Calculated properties

| Formula | System | Functional | Remark | Mean length of the bonds involved in the stretch [angstrom] |
|---|---|---|---|---|
| hydroxylated (101) face of α-cristobalite SiO₂ with 4.9 OH nm⁻² present as single silanols | band of the symmetric Si-O stretch of O bonded to C and Si (mixed with the motion of the slab's own bonds; the lower in wavenumber of 2 such; one mode per cell) at the reacting site after the step O-H* + SiPh(OMe)3 → O-SiPh(OMe)2* + MeOH, 1.6 nm² surface cell | DFT-PBEsol | the product may have lower forms | 1.652 |
| otherwise H-covered Si(001)-2×1 | band of the symmetric N-H stretch of NH2 bonded to Ge (one mode per cell) at the reacting site after the step NH3(g) → NH2* + H* (at the two atoms of one dimer (bare Ge and bare Ge)), 2.4 nm² cell | DFT-PBEsol | the product may have lower forms | 1.024 |